Computed values

Formula  Space group  Functional  Result  experimental value
KBa2Bi3O9  #164  HSE06  volume 16 Å³ per atom  -
ThMo2SiC  #63  r2SCAN, for the best-conducting or the mean polarisation  energy of the lowest plasmon for the best-conducting or the mean polarisation 16.67 eV  -
CaY2H4O2  #139  HSE06  theoretical band gap 1.7 eV  -
ZnInGaO4  R3m  r2SCAN+rVV10  formation energy -1.9 eV per atom  -
KWSbO6  Imma  r2SCAN  magnetic moment 0.0 μB per atom  -
BaAuSb  P63/mmc  r2SCAN+rVV10  density 8.23 g/cm³; energy above competing phases -127 meV/atom; cohesive energy 4.01 eV/atom; states at Fermi level 0.03 per eV per atom  -
Y3Os8B6  #69  r2SCAN  formation energy -0.4 eV per atom  -
Ir2S3  #60  HSE06  theoretical band gap 1.8 eV  -
LiAg2Sb  Cmcm  r2SCAN  magnetic moment 0.0 μB per atom  -
MoSi2P4  #194  r2SCAN+rVV10 with independent particles and HSE06's gap  electronic permittivity by independent particles 12.84; spread of the onset of absorption between polarisations 0.57 eV; limiting solar efficiency of a film 500 nm thick 31.3 %; absorption coefficient at 589 nm 10.58 per μm  -
Li3OsO4  #65  r2SCAN  formation energy -1.7 eV per atom  -
YH3  Fm-3m  r2SCAN  formation energy -0.6 eV per atom  YH3 (P-3c1): formation enthalpy = -64 kcal/mol (298.15 K)